First-principles data

At the r2SCAN level, the (110) surface plane of MgMnAu2 (P4/mmm, #123) (slab thickness = 9.1 Å) shows a surface energy per unit area of 1.00 J/m².
According to rev-vdW-DF2, the (10-10) surface of Ti2Ru3Ga (P-3m1) (3.7 Å film) (remark: doubtful: it includes the strain energy of another functional's geometry) has a surface energy per unit area of 2.80 J/m².
According to PET-OMAD-S (machine-learned potential), KCaBiI6 (P312, #149) has an average volume per atom of 44.9 Å^3/atom.
At the HSE06 level, a neutral vacancy on the U sublattice in UPd2Al3 (P6/mmm, #191) (36-atom host supercell) (remark: not the ground state) shows a DOS near E_F (about ±0.4 eV) of 0.388 states/eV per atom, a spin polarisation near the Fermi level of 2.23 %, a net spin magnetic moment per cell of 14.1 Bohr magnetons and a highest spin moment of any atom of 2.528 Bohr magnetons.
At the HSE06 level, the (110) surface of Co3AlSi5 (C2/c) (9.7 Å film) shows a DOS near E_F (about ±0.2 eV) of 0.355 states/eV per atom.
According to HSE06, Sc3Cu2 (P4/mmm) (remark: doubtful: it includes the strain energy of another functional's geometry) has a ΔH_f of -0.20 eV/atom.
At the PBEsol level, Sr substituting for K (site 2 of 2) in CsK2InCl6 (R3) (1 in 6) shows a net spin magnetic moment per cell of 1 Bohr magnetons and a highest spin moment of any atom of 0.334 Bohr magnetons.
At the PBEsol level, Cu replacing Ni (site 2 of 2) in TiWNi2Si2 (P2_1/m, #11) (1 of 8 replaced) shows a substitution energy of 0.97 eV.
At the r2SCAN level, a film, in (110) orientation, of Cs2Rh2NiS4 (ca. 8 Å thick, in the ordered crystal's own setting, outermost S sites occupied by Te) shows a DOS near E_F (about ±0.2 eV) of 0.408 states/eV per atom, a spin polarisation near the Fermi level of 30.12 % and a highest spin moment of any atom of 0.599 Bohr magnetons.
At the PBEsol level, the (010) surface plane of Pb4SnSe2Te3 (Imm2, #44) (slab thickness = 6.3 Å) shows an EA of 3.36 eV.
At the HSE06 level, a neutral vacancy on the Zr sublattice in HfZrGe2 (R-3m, #166) (28-atom host supercell) shows a DOS near E_F (about ±0.4 eV) of 0.290 states/eV per atom.
According to HSE06, Sn2Si5C (Cm) (remark: doubtful: it includes the strain energy of another functional's geometry) has a ΔH_f of 0.24 eV/atom.
At the HISS+SOC level, the (010) surface plane of RbNa2AuO2 (Pnnm, #58) (slab thickness = 10.1 Å) shows a VBM depth below vacuum of 3.56 eV.
According to PBEsol, the (11-20) surface plane of ScHf3C2S2 (P3m1, #156) (slab thickness = 6.7 Å) has a surface energy per unit area of 2.47 J/m².
At the PBEsol level, the (100) surface of HfZrSn (P4/nmm) (6.1 Å film) shows a work function Φ of 3.85 eV.
According to r2SCAN, Ir2PbGe (Pmc2_1, #26) has a calculated electronic band gap of 0.00 eV.